Crystal, Symmetry, System, Method, Remark, Result, experiment
tetragonal Sr3Os2Tc2O12, P-4, -, r2SCAN, -, volumetric mass density 7.17 g/cc; decomposition energy (negative if stable) 31 meV per atom; cohesive energy per atom 5.64 eV/atom, -
orthorhombic Ca5Fe3O8, F222, "gap: HSE06, wavelength: 589, thickness: 500", "r2SCAN+U with independent particles and HSE06's gap, where absorption reaches 1 per μm", "by direct transitions alone, 1.19 eV above the indirect gap", optical absorption edge taken at α = 1 μm⁻¹ 4.26 eV, -
BiMnO2Br, P4mm, element: Mn, r2SCAN+U+V (U and V by linear response), -, largest magnetic moment on any atom calculated with r2SCAN+U+V 4.20 μ_B, -
cubic Nb6Ni16Si7, Fm-3m, -, r2SCAN, -, volume per atom 12.0 A^3/atom, -
ZrOF, P4/mmm, -, r2SCAN, -, volume per atom 13.4 A^3/atom, -
triclinic Li3Co2(PO4)(P2O7), P1, element: Co, PBEsol+U+V (U and V by linear response), -, PBEsol+U+V max. site moment 2.66 μ_B, -
Ca2BeF6, C2/c, -, PBE, -, "theoretical smallest direct band-gap energy E_g,dir 7.58 eV", -
NiBe8B, R3m, -, r2SCAN, -, volume per atom 7.9 A^3/atom, -
NaMgSCl7, R3, -, r2SCAN, -, volume per atom 33.6 A^3/atom, -
SnCl2, Pm, -, r2SCAN+rVV10, -, magnetization M 0.00 Bohr magnetons per atom, -
tetragonal Sr2Mn5As4F2, P-4m2, -, r2SCAN, -, volume per atom 19.9 A^3/atom, -
chalcopyrite AgGaS2, I-42d, -, "HSE06, on the structure from HSEsol, of the electrons alone, at long wavelengths", -, HSE06 refractive index 2.407; HSE06 birefringence 0.049, "refractive index = 2.4 (chalcopyrite, mid-infrared), size of the birefringence = 0.054 (at 10600 nm)"